rev-vdW-DF2 gives an ordered monolayer of the sulfonic acid C4H10O3S (R-SO3H → RSO3* + ½ H2, R = butyl) on adsorbate-free TiN(100) (4.48 molecules per square nanometre, with 2 in the computational cell) (remark: this kind of calculation missed its lab check) a monolayer thickness (from the uncoated surface's top atom to the molecules', not counting H) of 7.1 Å.

r2SCAN+rVV10 predicts that the reaction Si-O + NH3 → Si-NH2 + H-O of one molecule with one Si-O bond in Hf2Si2O5N2 (amorphous) (single bond site chosen for a low-lying transition state (Si–O, 1.59 Å), Si attacked with 3 O and 1 N bonded, O leaving with 1 Si and 1 Hf bonded at 132° to the bond) (remark: a learned potential made the glass; other bonds change too) has a zero-point correction to the energy of the molecule beside the bond before it reacts (relative to the free gas and the empty glass) of 0.13 eV and a zero-point correction to the reaction energy (from the free gas and the empty glass) of 0.12 eV.

B3LYP-D4/C-PCM predicts that the first intermediate in the aqueous cleavage of the Ge-O bond of Ge(OGeH3)2(OH)-OGeH3 (a cluster model of GeO2) by F⁻ (3 further explicit waters, etchant at 1 mol/L, associative path; at this point: adduct) has a Ge-O distance (bond to the leaving group) of 1.805 Å, a Ge-F distance (new bond) of 1.924 Å and an angle between the new bond and the bond to the leaving group of 89 degrees.

scalar-relativistic LDA predicts that the isolated neutral La–Re diatomic system (lowest state found, E(AB) − E(A) − E(B)) (remark: not checked against measurements) has an interaction energy (0.9 Å apart) of 494.6 eV and an interaction energy (1 Å apart) of 304.0 eV.

r2SCAN+rVV10 predicts that EtOH adsorbed on fluorinated bixbyite Y2O3(111), with 9.3 F per nm² (coverage 0.52 per nm², intact) (remark: one of several forms of this termination) has a shortest bond from adsorbate O to surface Y of 2.39 Å and a largest change in C-O bond length on adsorption of 0.016 Å.

r2SCAN with semicore states predicts that an O atom (bonded to 1 In and 2 Ga at 1.89 to 2.03 Å) in amorphous ternary oxide containing indium and gallium in a mole ratio of 2 to 1 (melt-quench model no. 7, without defects) (remark: such values missed their lab check; a learned potential made the glass; the sign means little, as η is near 1) has a quadrupole coupling C_Q of ¹⁷O of 4.32 MHz.

RPBE predicts that diffusion of the pair of substitutional W and a vacancy on Al sites along the Σ3 (112)[1-10] symmetric tilt grain boundary in L12 Al3Sc (remark: not checked against measurements) has a migration barrier (along [1-10]) of 2.17 eV, a migration barrier (along [11-1]) of 2.46 eV, a migration barrier in the easiest direction minus the bulk's of -0.01 eV and a migration barrier in the easiest direction minus the bulk's, plus the segregation energy of -0.99 eV.

r2SCAN with semicore states gives a Zn atom (bonded to 5 O at 2.02 to 2.24 Å) in amorphous In-Zn oxide (In:Zn = 2:1) (defect-free, quenched sample 8) (remark: such values missed their lab check; a learned potential made the glass) a quadrupole coupling C_Q of ⁶⁷Zn of -14.9 MHz.

r2SCAN on HSE06 geometries gives the zinc–yttrium complex (Zn_Al–Y_Al) in wurtzite AlN (charge 0, spin 1/2, about Cs symmetry, nucleus: Zn with 4 N at 1.97 to 2.07 Å, part of the defect, 2.07 Å from the atom with the most spin) (remark: the isotropic part lacks core polarization) an isotropic ⁶⁷Zn hyperfine coupling a of -31.2 MHz and an axial ⁶⁷Zn hyperfine coupling b (A∥ = a + 2b) of 4.90 MHz.

PBE0-D3(BJ)//ωB97X-D3(BJ) gives the gas-phase abstraction Rh(Me-amd)(CO)2 + NH2 → Rh(CH3NC(CH3)NCH2)(CO)2 + NH3 (Me-amd: N,N'-dimethylacetamidinate) (remark: the same calculation in ωB97M-V missed its lab check on activation energies) an activation enthalpy at 298 K (from separated reactants, doublet path) of -28.4 kJ/mol.

ωB97M-V//ωB97X-D3(BJ) predicts that the gas-phase silylation MoCp2Cl2 + SiH4 → Mo(SiH3)Cp2Cl + HCl (remark: not checked against measurements) has a reaction enthalpy at 298 K of 12.9 kJ/mol, a Gibbs energy of reaction at 100 °C and 1 bar of 20.2 kJ/mol, a Gibbs energy of reaction at 200 °C and 1 bar of 22.0 kJ/mol, a Gibbs energy of reaction at 300 °C and 1 bar of 23.7 kJ/mol and a Gibbs energy of reaction at 400 °C and 1 bar of 25.3 kJ/mol.

DFT (r2SCAN) predicts that an O atom (bonded to 1 In and 2 Ga; 2.32 Å from the defect) at interstitial H (charge -1; as H on metal; nearest metals Ga at 1.6 Å, In at 2.1 Å, Ga at 2.8 Å, Ga at 2.8 Å and Ga at 2.8 Å) in amorphous ternary oxide containing indium and gallium in a mole ratio of 1 to 2 (remark: such values missed their lab check; a learned potential made the glass; usually not the lowest form at this charge) has a quadrupole coupling C_Q of ¹⁷O of 4.85 MHz and a field-gradient asymmetry η of 0.48.

r2SCAN on HSE06 geometries gives the vacancy–zinc complex (V_O–Zn_Al) in sapphire (Al2O3) (charge 0, spin 1/2, about C1 symmetry, nucleus: O with 4 Al at 1.88 to 1.96 Å, 3.04 Å from the atom with the most spin) (remark: in a test radical the isotropic part was over 25% off the all-electron value) an isotropic ¹⁷O hyperfine coupling a of -25.6 MHz and an axial ¹⁷O hyperfine coupling b (A∥ = a + 2b) of -5.24 MHz.

r2SCAN on r2SCAN+rVV10 geometries predicts that a free-standing (001) film of 6 cation layers cut from monoclinic (P21/c) Hf0.5Zr0.5O2 (Hf and Zr in alternate planes, 2×1 cell, bare, doped with 2 Y for Hf and 1 O vacancy per 53 Å² cell, dopants in the outermost cation layer at the face with the lower vacuum level before doping) (remark: not checked against measurements) has a solution energy (taking up bixbyite Y2O3 and giving off monoclinic HfO2) of -0.125 eV per Y and a change on doping in the vacuum-level step (face with the higher vacuum level before doping minus face with the lower vacuum level before doping) of 0.70 eV.

DFT (r2SCAN) predicts that an O atom (bonded to 3 Ga; 3.05 Å from the defect) at interstitial H (charge -1; as H on metal; nearest metals Ga at 1.6 Å, Ga at 2.5 Å, Ga at 3.0 Å, Ga at 3.2 Å and Ga at 3.3 Å) in a-Ga2O3 (remark: not checked against measurements; a learned potential made the glass; usually not the lowest form at this charge; includes a lasting rearrangement of the glass; without the cell's charged background, about 0.2 eV higher per unit of positive charge; with the core hole its sign may differ) has an initial-state O 1s binding-energy shift (relative to its element's mean in the defect-free film) of -0.20 eV and an initial-state O 1s binding-energy shift (relative to the same atom without the defect) of -0.14 eV.

B2GP-PLYP-D3(BJ)//ωB97X-D3(BJ) gives the gas-phase ion-pair formation e⁻ + LaH(tBu)2 → LaH(tBu)⁺ (rearranged) + tBu⁻ + e⁻ (remark: not checked against measurements) a thermochemical threshold energy at 0 K of 7.44 eV.

transition-state theory with Eckart tunneling on r2SCAN-D4//ωB97X-D3(BJ) gives the protonolysis reaction MoI4 + HN(CH3)2 → Mo(N(CH3)2)I3 + HI in the gas phase (remark: the same calculation in ωB97M-V missed its lab check on rates) a log10 of the rate constant in cm³ molecule⁻¹ s⁻¹ (100 °C, high-pressure limit) of -16.4, a log10 of the rate constant in cm³ molecule⁻¹ s⁻¹ (200 °C, high-pressure limit) of -15.8, a log10 of the rate constant in cm³ molecule⁻¹ s⁻¹ (300 °C, high-pressure limit) of -15.4 and a log10 of the rate constant in cm³ molecule⁻¹ s⁻¹ (400 °C, high-pressure limit) of -15.1.

a mean-field microkinetic model on rev-vdW-DF2 (worse than guessing on published processes) predicts that the thermal ALD cycle Ni(PF3)4 → purge → Al(C2H5)3 → purge for Ni2Al3 on the Al-terminated (10-11) surface of Ni2Al3 (doses: 10 Pa for 2 s then 100 Pa for 10 s, with 5 s purges) (remark: this model missed its lab check; the cycles deposit an excess of the co-reactant's metal, with solid C favoured; the co-reactant alone keeps depositing its own metal; not yet steady) has a net Al growth per cycle (300 °C) of 120 atoms/nm², a net Ni growth per cycle (300 °C) of 0.00 atoms/nm², a net Al growth per cycle (400 °C) of 110 atoms/nm² and a net Ni growth per cycle (400 °C) of 0.00 atoms/nm².

DFT (r2SCAN) gives the Ta-F pair (Ta on Cu's site and F on Cu's site) in cubic Cu [Fm-3m, #225] (108 atoms in the defect-free supercell) a Ta-F distance (in the most stable configuration found) of 2.01 Å.

ωB97M-V/SMD//B3LYP-D4 gives the third transition state in the aqueous oxidation of the Ge-Si bond of Ge(SiH3)(OH)2-SiH3 (a cluster model of SiGe) by H2O2 with NH3 (3 further explicit waters, etchant at 1 mol/L, its parts already together, multistep oxidation; at this point: Ge-O forms, O-O breaks and H transfer) a Ge-Si Wiberg bond order (bond to the leaving group) of 0.25, an intrinsic atomic orbital charge on the central Ge of 0.52 e, an intrinsic atomic orbital charge on the leaving Si of 0.90 e and a Ge-O Wiberg bond order (forming bond) of 0.11.

LC-ωPBE-D3(BJ)/SMD//B3LYP-D4 predicts that the aqueous cleavage of the Si-Si bond of SiH(OSiH3)2-SiH3 (a cluster model of silicon's native oxide) by HF with H3O⁺ (associative route in 1 M pre-associated etchant with 3 extra explicit solvent waters) (remark: this method missed its lab check) has a Gibbs energy of the reactant complex relative to the separated reactants (25 °C) of 37.6 kJ/mol, a Gibbs energy of the first transition state relative to the separated reactants (Si-F forms and 2 H transfers, 25 °C) of 67.8 kJ/mol, a Gibbs energy of the intermediate relative to the separated reactants (adduct, 25 °C) of 62.9 kJ/mol, a Gibbs energy of the second transition state relative to the separated reactants (Si-Si breaks and H transfer, 25 °C) of 134.1 kJ/mol and a Gibbs energy of the product complex relative to the separated reactants (25 °C) of -95.2 kJ/mol.

PBE0-D3(BJ)//ωB97X-D3(BJ) gives the gas-phase protolysis Ru(Me-amd)2(CO)2 + HCOOH → Ru(Me-amd)(HCOO)(CO)2 + HMe-amd (HMe-amd: N,N'-dimethylacetamidine, Me-amd: N,N'-dimethylacetamidinate) (remark: the same calculation in ωB97M-V missed its lab check on activation energies; the saddle lies below the separated products) an activation enthalpy at 298 K (from separated reactants, singlet path) of 8.7 kJ/mol.

binary-encounter-Bethe (BEB) theory on G0W0 levels//ωB97X-D3(BJ) predicts that gaseous GeCl2(NCMe) (name: (acetonitrile)dichlorogermanium) (remark: not checked against measurements) has an electron energy at the peak of the ionization cross section of 66 eV.

r2SCAN with HSE06 band edges gives Pt on Dy's site in Dy2O3 [Ia-3] (on the 24d site with 6 O neighbours at a mean 2.28 Å, in the growth that favours it most, with chemical potentials relative to the elements of 0 eV for Pt and -7.46 eV for Dy) (remark: the guest's 4f shell is frozen; not checked against measurements) a formation energy with Fermi level at valence band top (charge +3) of -1.85 eV, a formation energy with Fermi level at valence band top (charge +2) of -1.42 eV, a formation energy with Fermi level at valence band top (charge +1) of -0.21 eV, a formation energy with Fermi level at valence band top (charge 0) of 2.38 eV, a formation energy with Fermi level at valence band top (charge -1) of 5.00 eV and a formation energy with Fermi level at valence band top (charge -2) of 8.92 eV.

DFT (PBEsol) predicts that F at the Σ11 (113)[1-10] symmetric tilt grain boundary in fcc Au (one solute atom per 0.71 nm²) (remark: the same calculation in r2SCAN missed its lab check) has a segregation energy from a substitutional site in bulk Au (negative if bound) (most stable site) of -0.16 eV.

DD-PBE0 on HSE06 geometries gives the zinc–manganese complex (Zn_Ga–Mn_Ga) in wurtzite GaN [P6_3mc, #186] (charge 0, spin 3/2, about Cs symmetry, nucleus: Ga with 4 N at 1.93 to 2.00 Å, 3.18 Å from the atom with the most spin) a quadrupole coupling eQVzz/h of ⁶⁹Ga of 17.3 MHz and a net spin on the atom (in its Voronoi cell) of 0.005 electrons.

r2SCAN on r2SCAN+rVV10 geometries predicts that intact adsorbed AlCl3 on amorphous HfO2 with 6.7 F atoms/nm² (0.84 nm⁻² coverage) (remark: one small patch, and a learned potential made the glass; the surface is metastable, as it has a lower form) has a shift of the vacuum level by the adsorbate (relative to the adsorbate-free surface) of 0.06 eV.

RPBE//rev-vdW-DF2 gives SiH(CH3)3* → SiH(CH3)2* + CH3* on (CH3)3CN/Mo(110) ((CH3)3CN precoverage = 2.9 nm⁻²) (slab cell with a surface area of 1.75 nm²) (remark: only an estimate, as no saddle converged; the clean surface's cell may differ in width) an energy of the transition state less that on the clean surface, both relative to the gas of 1.16 eV.

r2SCAN+rVV10 gives a single Rh adatom on the Ag(100) surface an energy change on exchange with a surface atom of -0.841 eV.

r2SCAN ΔSCF on r2SCAN+rVV10 geometries predicts that an In atom (in CH3In; bonded to C, and to 2 N of the surface) of reacted InMe3 (split into CH3In (on N) and 2 × CH3 (on Si)) on bare β-Si3N4 (10-10) surface (0.76 nm⁻² coverage) (remark: not checked against measurements; other products may be lower) has a core-level In 3d5/2 binding-energy shift (relative to In bonded to 3 C in gaseous InMe3) of 0.96 eV, an initial-state part of the In 3d5/2 shift (relative to In bonded to 3 C in gaseous InMe3) of 2.34 eV and a final-state (screening) part of the In 3d5/2 shift (relative to In bonded to 3 C in gaseous InMe3) of -1.38 eV.

harmonic transition-state theory on rev-vdW-DF2 gives the reaction Ir(cod)(Cp)* + O* → Ir(Cp)* + cyclo[CH(O)CH2CH2CHCHCH2CH2CH]* on Ir(100) (cod: 1,5-cyclooctadiene) (remark: this method missed its lab check on barriers; the path may rise further; only an estimate, as no saddle converged) a log10 of the forward rate constant in s⁻¹ (200 °C, per site at unit coverages) of -9.1, a log10 of the forward rate constant in s⁻¹ (300 °C, per site at unit coverages) of -5.2, a log10 of the forward rate constant in s⁻¹ (400 °C, per site at unit coverages) of -2.4 and a log10 of the backward rate constant in s⁻¹ (300 °C, per site at unit coverages) of -28.8.

r2SCAN with a full core hole gives an O atom (neighbours Ga at 1.85 Å (which has 4 O), Zn at 1.93 Å (4 O), Zn at 2.03 Å (4 O)) in amorphous In-Ga-Zn oxide (In:Ga:Zn = 1:3:6) (defect-free, quenched sample 8, 1 eV broadening, energy scale calibrated to ZnO's measured peak) (remark: not checked against measurements; a learned potential made the glass) a peak cross-section of the O K-edge absorption (1st of 3 peaks) of 1.06 Mb, a peak cross-section of the O K-edge absorption (2nd of 3 peaks) of 0.84 Mb and a peak cross-section of the O K-edge absorption (3rd of 3 peaks) of 0.46 Mb.